DFT results

Q: What does DFT-PBE give for rhombohedral Al1 Ga1 In1 O6 Sc1 [No. 146]?
A: The volume is 11.9 Å³ per atom.